Computed values

Formula & Symmetry & Functional & Result \\
\hline
Ba5P2OS & Cmc2_1 & r²SCAN+rVV10 and r²SCAN & largest longitudinal e 0.66 C/m²; largest clamped film e31f 1.32 C/m² \\
hexagonal GaYO3 & P6_3cm & r2SCAN & largest longitudinal e 0.09 C/m²; largest longitudinal d 0.5 pC/N; largest shear d 0.6 pC/N; size of hydrostatic d 0.0 pC/N; largest longitudinal g 5.2 mV m/N; largest thickness coupling k2 0.0 % \\
CaB2C6 & Fmm2 & r2SCAN & largest longitudinal e 1.03 C/m²; largest longitudinal d 1.8 pC/N; largest shear d 3.1 pC/N; size of hydrostatic d 1.7 pC/N; largest longitudinal g 12.2 mV m/N; largest thickness coupling k2 1.1 % \\
Sr2B2S5 & P1 & r²SCAN+rVV10 and r²SCAN & largest longitudinal e 0.18 C/m²; largest longitudinal d 7.6 pC/N; largest shear d 18.7 pC/N; size of hydrostatic d 8.2 pC/N; largest longitudinal g 137 mV m/N; largest thickness coupling k2 0.9 % \\
La2BiO5 & C2 & r2SCAN & largest longitudinal e 0.60 C/m²; largest longitudinal d 7.4 pC/N; size of hydrostatic d 1.9 pC/N; largest longitudinal g 55.2 mV m/N; largest thickness coupling k2 2.3 %; largest shear thickness coupling k2 1.7 % \\
BaNb2O6 & C2221 & r2SCAN & largest longitudinal e 0.15 C/m²; largest longitudinal d 1.5 pC/N; largest shear d 4.4 pC/N; size of hydrostatic d 0.0 pC/N; largest longitudinal g 3.8 mV m/N; largest thickness coupling k2 0.0 % \\
BaAu2GeS4 & I222 & r²SCAN+rVV10 and r²SCAN & largest longitudinal e 0.08 C/m²; largest shear d 14.1 pC/N; size of hydrostatic d 0.0 pC/N; largest thickness coupling k2 0.2 %; largest shear thickness coupling k2 1.3 %; largest clamped film e31f 0.19 C/m² \\
BiCoTi & F-43m & r2SCAN & largest longitudinal e 1.98 C/m²; largest longitudinal d 19.7 pC/N; largest shear d 34.1 pC/N; size of hydrostatic d 0.0 pC/N; largest longitudinal g 57.5 mV m/N; largest thickness coupling k2 6.4 % \\